DFT results

[r2SCAN] α-Ce (Fm-3m), (100) surface: E_vac − EF = 3.20 eV [expt.: Ce (fcc, Fm-3m): work function 2.84 eV]
[r2SCAN+rVV10] CdZnIn4Se4S4 (F-43m), (310) surface: surface energy = 0.66 J m⁻²
[HSE06+D3] InSbSe₃ (No. 62): volume = 25.5 Å^3/atom
[a learned potential, on slabs that it relaxed and DFT didn't] Nb₅Tl₂Te₂ (niobium thallium telluride) (No. 123): Wulff-averaged surface energy from slabs optimized by a machine learning interatomic potential without DFT relaxation = 0.71 J m⁻², area fraction of the dominant facet family in the Wulff shape (MLIP-relaxed slabs, no DFT relaxation) = 61 %, flatness of the equilibrium crystal shape from slabs relaxed with a machine-learning potential rather than DFT = 3.02, equilibrium morphology elongation (slabs optimised with an ML potential, not with DFT) = 1, sphericity of the equilibrium crystal shape from slabs relaxed with a machine-learning potential rather than DFT = 0.73
[r2SCAN] dicalcium germanide (No. 225): rigidity modulus = 27 GPa, elastic modulus (E) = 66 GPa
[HSE06] LaTa₃O₉ (lanthanum tantalum oxide) (No. 176): theoretical band gap = 5.48 eV [expt.: LaTa3O9 (perovskite): band gap 3.87 eV]
[an estimate of Ce³⁺'s light (r2SCAN+U ΔSCF and a learned potential's force constants)] strontium thioaluminate (No. 15): estimated ΔE_Stokes(Ce³⁺) = 0.15 eV, estimated PL linewidth of each Ce(III) doublet component at T = 300 K = 155 meV
[r2SCAN+rVV10] Ba₂Sr₂O₇ (No. 83): net spin moment = 0.00 μB/atom